Simulation summary

Compound, Symmetry, System, Method, Remark, Work function [eV]
Au1 Cu5 Sn6(11-20) surface, "P-31m, no. 162", film 10.8 angstroms in thickness, GGA-PBEsol, -, 4.4
La3Co2Ga3, C2/m, "(010) surface, 6.5 Å film", r²SCAN, -, 3.3
ordered MoSSe0.5Te0.5, -, "As dopant on a S site (site 2 of 2) in a sheet, 8.33% As doping", r²SCAN+rVV10, doubtful, 5.2
Ag2 Ca1 Ga1(10-10) surface, "R-3m, no. 166", film 6.5 angstroms in thickness, r²SCAN, -, 3.3
As1 Cu1 Hf1 Si1(100) surface, "P4/nmm, no. 129", film 3.6 angstroms in thickness, r²SCAN+SOC, -, 4.8
BaLa3, -, "(11-20) film, about 11 Å thick, with Eu for the outermost Ba", GGA-PBEsol, -, 2.8
TiNi2Cu, Pmmn, "(001) surface, 8.7 Å film", HSE, -, 4.2
Fe2 Ni1 Se4(110) surface, "C2/m, no. 12", film 9.9 angstroms in thickness, BEEF-vdW, doubtful, 5.4
Al3 Au1 Sc2(10-10) surface, "P6_3/mmc, no. 194", film 4.6 angstroms in thickness, HSE, -, 3.7
Co2 Ge3 O8(100) surface, "C2/m, no. 12", film 4.8 angstroms in thickness, GGA-PBEsol, -, 5.3
PuRu2Si2, I4/mmm, "(100) surface, 4.1 Å film", HSE, -, 4.4
Nb2Sn, I4/mmm, "(001) surface, 18.1 Å film", r²SCAN+SOC, -, 3.6
Mn4 Mo1 V5(101) surface, "P4/mmm, no. 123", film 11.3 angstroms in thickness, HSE, -, 3.9
ordered In0.8Ga0.2Te0.6Se0.4(010) surface, "R3m, no. 160", film 6.3 angstroms in thickness, HSE, -, 4.3
Al1 Co3 Si5(100) surface, "C2/c, no. 15", film 11.4 angstroms in thickness, GGA-PBEsol, -, 5.0
Hf4 Ir1 Ru3(100) surface, "I4/mmm, no. 139", film 6.8 angstroms in thickness, GGA-PBEsol, -, 4.5
Pt1 Se3 Te1 V1, "Pm, no. 6", "2D slab, 2 monolayers", optB86b-vdW, doubtful, 5.1
As2 B1 Ga1(11-20) surface, "P3m1, no. 156", film 14.6 angstroms in thickness, GGA-PBEsol, doubtful, 4.3
Ga6 S1 Se5, -, "Bi dopant on a Se site (site 4 of 5) in a sheet, 1-in-15 replacement", LDA, doubtful, 5.8
AuIn, Cmcm, "(001) surface, 8.5 Å film", r²SCAN, -, 4.4
Fe5Co3PtNi, P4mm, "(110) surface, 3.8 Å film", HSE, doubtful, 4.5
ordered ZrSe0.75Te1.25, "Pm, no. 6", "2D slab, thickness 1 layer", MS0, -, 4.9
Ti3VTe8, R-3m, "sheet, 1 layer", r²SCAN, -, 5.1
Zr3Pt3ZnAl2, -, "(010) film, about 12 Å thick ({10-10} on the underlying hexagonal axes), with Pd for the outermost Pt", r²SCAN, -, 3.8